Computed values

HSE06+D3 run on NbS3-I (P-1), sheet, 2 layers finished: ionization potential = 5.37 eV